Simulation summary

* La4SnSe2S [Imma]: r2SCAN+rVV10 elastic stiffness constant C11 115 GPa, elastic stiffness constant C12 69.5 GPa, elastic stiffness constant C13 17.7 GPa, elastic stiffness constant C22 117 GPa, elastic stiffness constant C23 20.3 GPa, elastic stiffness constant C33 168 GPa
* CuTiPSe5 [P-1]: r2SCAN+rVV10 elastic stiffness constant C44 8.0 GPa, elastic stiffness constant C55 16.6 GPa, elastic stiffness constant C66 5.0 GPa, elastic stiffness constant C14 1.6 GPa, elastic stiffness constant C15 0.1 GPa, elastic stiffness constant C16 0.6 GPa
* SrRuRhAs2 [I-4m2]: r2SCAN elastic stiffness constant C11 190 GPa, elastic stiffness constant C12 76.2 GPa, elastic stiffness constant C13 53.9 GPa, elastic stiffness constant C33 96.2 GPa, elastic stiffness constant C44 19.4 GPa, elastic stiffness constant C66 90.9 GPa
* Y5Ir2O12 [C2/m]: r2SCAN elastic stiffness constant C46 5.0 GPa
* MgCu4 [I4/m]: r2SCAN elastic stiffness constant C11 169 GPa, elastic stiffness constant C12 83.7 GPa, elastic stiffness constant C13 106 GPa, elastic stiffness constant C33 140 GPa, elastic stiffness constant C44 74.8 GPa, elastic stiffness constant C66 53.3 GPa
* TmNi2P2 [I4/mmm]: r2SCAN elastic stiffness constant C11 289 GPa, elastic stiffness constant C12 74.6 GPa, elastic stiffness constant C13 119 GPa, elastic stiffness constant C33 280 GPa, elastic stiffness constant C44 115 GPa, elastic stiffness constant C66 62.5 GPa
* TaNi2Ir [Cmcm]: r2SCAN elastic stiffness constant C44 85.7 GPa, elastic stiffness constant C55 84.0 GPa, elastic stiffness constant C66 123 GPa
* TaZnAl [Imma]: r2SCAN elastic stiffness constant C44 115 GPa, elastic stiffness constant C55 126 GPa, elastic stiffness constant C66 134 GPa